r²SCAN predicts that wurtzite Al0.75Sc0.25N with B on 8.33% of the cation sites ((0001) film at +1% biaxial strain, one quasi-random Al32Sc12B4N48 cell) (remark: the same calculation in HSE06 missed its lab check) has a calculated bandgap energy (counting any defect levels) of 2.47 eV.

r²SCAN+rVV10 with HSE06 band edges predicts that C incorporated on the Se sublattice in alpha-As2Se3 (4e Wyckoff site, 2 As neighbours, mean distance 2.41 Å) (remark: a lower state may be missing) has a trap level E_t − E_v (0/-2) of 1.56 eV and a trap depth E_c − E_t (0/-2) of 0.43 eV.

LAK ΔSCF on r²SCAN geometries predicts that an In atom (neighbours O at 2.07, 2.09, 2.19, 2.20 and 2.21 Å; nearest metal In at 3.23 Å; 2.36 Å from the defect) at an O vacancy (charge +2; the missing O was bonded to 1 In, 2 Ga and 1 Zn; nearest metals Ga at 2.3 Å, In at 2.4 Å, Ga at 2.5 Å, Ga at 2.8 Å and Zn at 2.9 Å) in amorphous InGaZnO4 (remark: not checked against measurements; a learned potential made the glass; without the cell's charged background, about 0.2 eV higher per unit of positive charge) has a ΔBE(In 3d) relative to the In mean in the defect-free film of 0.50 eV.

CCSD(T)//ωB97X-D3(BJ) predicts that the gas-phase dissociative ionization e⁻ + Zn(SH)2 → Zn(SH) + SH⁺ + 2 e⁻ (remark: not checked against measurements) has a 0 K thermochemical threshold energy of 14.00 eV.

transition-state theory on r²SCAN+rVV10 gives the reaction C3H9OSi* + H2O → C3H10OSi + OH* at a full inhibitor layer of (diethylamino)trimethylsilane (bound by SiMe3(NEt2) + H* → SiC3H9* + C4H11N; 2.5 per nm²) on amorphous HfO2 surface with an OH density of 6.7 nm⁻² (1.19 nm² supercell, gas pressure 10 Pa) (remark: this method missed its lab check on layers' densities and losses; one patch of a glass that a learned potential made; the loss may only thin the layer) a lg(r_net / s⁻¹) per site, competing pathways excluded, T = 150 °C of 0.8, a lg(r_net / s⁻¹) per site, competing pathways excluded, T = 250 °C of 0.8, a lg(r_net / s⁻¹) per site, competing pathways excluded, T = 350 °C of 0.8 and a lg(r_net / s⁻¹) per site, competing pathways excluded, T = 450 °C of 0.8.

HISS + transition-state theory with r²SCAN prefactors predicts that H2 as a molecular interstitial in an amorphous oxide with cation composition In:Ga = 1:1 (averaged over sites lining the voids) (remark: a learned potential made the glass; not checked against measurements) has a log10 of the rate per second for H2 converting to one H on a metal site and a hydroxyl, lowest-barrier path, charge 0, at 100 °C of 4.4, a log10 of the rate per second for H2 converting to one H on a metal site and a hydroxyl, lowest-barrier path, charge 0, at 250 °C of 6.6 and a log10 of the rate per second for H2 converting to one H on a metal site and a hydroxyl, lowest-barrier path, charge 0, at 400 °C of 7.8.

HSE06 + Boltzmann transport with a constant relaxation time gives AgO (P42/mmc, tetragonal) (DFT-r2SCAN optimised crystal structure) (remark: the same calculation in r2SCAN missed its lab check on Hall coefficients for a constant mean free path) an ordinary low-field Hall coefficient R_H for B ∥ a at 295 K (negative for electrons) of -4.12 ×10⁻¹⁰ m³/C, an ordinary Hall coefficient R_0 in the low-field limit (T = 295 K, H ∥ c, negative for electrons) of 2.05 ×10⁻¹⁰ m³/C and a direction-averaged initial slope dρ_H/dB of the ordinary Hall resistivity at 295 K (negative if electron-like) of -2.06 ×10⁻¹⁰ m³/C.

transition-state theory on r²SCAN+rVV10 gives the reaction Si-O + HBr → Si-Br + H-O of one molecule with one Si-O bond in methyl-terminated OSG (SiCOH) with Me/Si ≈ 0.67 (Si27C18O45H54 cell) (a single typical 1.62 Å bond between the attacked Si (bound to 3 O, 1 C) and the leaving O (bound to 2 Si, bond angle 150°)) (remark: not checked against measurements; the glass is a bond-switching model; rough, as the saddle's unstable mode wasn't resolved; no tunnelling or back reaction) a log10(A/s⁻¹) at 25 °C (ZPE term included in A) of 10.2, a log₁₀ k (k in s⁻¹, from the reactant complex, 400 °C) of -0.9, a log10 of the reaction rate per bond in s⁻¹ at 400 °C, in equilibrium with the gas at 1 bar of -6.1, a log10(A/s⁻¹) at 400 °C (ZPE term included in A) of 10.9, a log₁₀ k (k in s⁻¹, from the reactant complex, 900 °C) of 4.3 and a log10 of the reaction rate per bond in s⁻¹ at 900 °C, in equilibrium with the gas at 1 bar of -1.3.

r²SCAN on r²SCAN+rVV10 geometries predicts that one HCl molecule in hydrogenated amorphous silicon, with 10% H (modelled as H12Si108) (at one cell's lowest site, centred 2.78 Å from the nearest atom of the undisturbed glass, closest contact H to Si 2.07 Å) (remark: not checked against measurements; a learned potential made the glass; for the intact gas, which may also react with the glass) has an incorporation energy relative to the isolated gas species (negative if bound) of 0.63 eV.

B2GP-PLYP-D3(BJ)//ωB97X-D3(BJ) gives the gas-phase ion-pair formation e⁻ + ZnCl2(SMe2) → ZnCl2⁻ + Me2S⁺ + e⁻ (remark: not checked against measurements) a 0 K thermochemical threshold energy of 8.24 eV.

rev-vdW-DF2 gives *SiClF3 → *SiF3 + *Cl on C54-TiSi2(111) (Si-terminated) a transition-state Si–Cl bond length for the bond being broken of 2.28 angstrom, a ν‡ (magnitude of the imaginary frequency, fixed slab) of 76 1/cm, a transition-state net Bader charge of the adsorbate of -0.43 e and a zero-point energy correction to the forward activation energy of -0.03 eV.

ωB97M-V//ωB97X-D3(BJ) gives gaseous MgCp(NCO) (name: (cyclopentadienyl)(isocyanato)magnesium) (remark: not checked against measurements) a first vertical ionization energy of 9.34 eV, an adiabatic IE of 8.88 eV, an adiabatic EA of 0.28 eV and a vertical photodetachment energy of the anion of 1.12 eV.

r²SCAN+rVV10 predicts that a 3-atom rhodium nucleus on the clean RuAl(110) surface (most favorable adsorption geometry found, cluster unreacted with the surface) (remark: this method missed its lab check; the program warned about an electronic state; the slab's magnetism may be an artefact) has a cluster binding energy per atom vs. separated adatoms on the surface (positive = bound) of 0.38 eV, a detachment energy of one atom to an isolated adatom of 0.71 eV, an energy per atom relative to the bulk metal of 0.58 eV and a per-atom atomization energy of the supported cluster, to free atoms and the bare surface of 5.20 eV.

scalar-relativistic Hartree-Fock predicts that an isolated pair of neutral H and Al atoms (lowest electronic state found, relative to the separate atoms) (remark: not checked against measurements) has a two-body interaction energy at 0.05 Å separation of 2742.0 eV, a two-body interaction energy at 0.07 Å separation of 1769.7 eV, a two-body interaction energy at 0.1 Å separation of 1073.2 eV, a two-body interaction energy at 0.125 Å separation of 762.8 eV, a two-body interaction energy at 0.15 Å separation of 564.7 eV and a two-body interaction energy at 0.2 Å separation of 335.9 eV.

rev-vdW-DF2//r²SCAN+rVV10 predicts that the reaction SiMe3(NMe2) → SiMe3* + NMe2* (dissociative adsorption) on bare RuO2(110) (1.18 nm² cell) (remark: r2SCAN+rVV10 missed its lab check on barriers; a higher saddle may lie on the way; its electronic state is in doubt; r2SCAN+rVV10's magnetism here may be an artefact) has an activation energy from the adsorbed state of 0.90 eV, an energy of the transition state above the separated reactants of -0.73 eV, a reverse reaction barrier of 2.23 eV and an overall energy barrier (largest rise from any state to a later one) of 0.90 eV.

PBE0-D3(BJ)/SMD//B3LYP-D4 predicts that the reaction of HF with GaCl2(H2O)–PH2 (model compound for GaP) that cleaves the Ga–P linkage in aqueous solution (microsolvated by 3 extra waters, 1 mol/L etchant, metal binds the entering ligand first) (remark: this method missed its lab check; includes the metal's uptake of water; the metal may hold too few waters) has a G(reactant complex) − G(separated reactants) at 25 °C of 1.0 kJ mol⁻¹, a first transition-state free energy with respect to infinitely separated reactants (gallium–fluorine bond formation and hydrogen transfer, 25 °C) of 25.9 kJ mol⁻¹, a relative free energy ΔG of IM1 at 25 °C (bond still intact, new ligand other than water at the metal centre, separated reactants taken as zero) of -3.4 kJ mol⁻¹, a free energy of the hydrogen-transfer transition state TS2 with respect to the isolated reactants at 25 °C of 30.5 kJ mol⁻¹, a ΔG(separated reactants → Int2) at 25 °C, with the bond still intact and a new ligand other than water on the metal of -0.3 kJ mol⁻¹ and a G(product complex) − G(separated reactants) at 25 °C of -14.1 kJ mol⁻¹.